Computed values

crystal  space group  theory  remark  energy of mixing ΔE_mix (reference states: AuAlSe₂ and AuGaSe₂, both in space group R3̄m) [meV atom⁻¹]
Au₃Al₂GaSe₆  C2/m  PET-OMat-S (machine-learned potential)  doubtful: the cells may differ in a second way, such as a distortion that only some of them made, so their differences needn't come from the stated change  0.674